DFT results

With r2SCAN, we obtain for Rh2Th (space group No. 194) (at 1.5 GPa) a cell length a of 4.691 angstrom, a c of 5.903 angstrom, a crystallographic density Dx of 12.93 g/cc, an average distance from each atom to its closest neighbor of 2.789 angstrom, a shortest center-to-vertex distance in the Rh coordination polyhedron of 2.708 angstrom and a distance from Rh to its farthest first-shell neighbor of 3.084 angstrom. Experiment gives Rh2Th (Ni2In type, P63/mmc) at ambient pressure a = 4.629, c = 5.849 Å.

Calculations on AuBa2Cl8In (space group No. 99) (at 0.5 GPa) with PBE+D3(BJ) yield a cell length a of 5.000 angstrom, a c of 13.56 angstrom, a crystallographic density Dx of 4.260 g/cc, an average distance from each atom to its closest neighbor of 2.711 angstrom, a shortest center-to-vertex distance in the Ba coordination polyhedron of 2.967 angstrom and a distance from Ba to its farthest first-shell neighbor of 3.553 angstrom.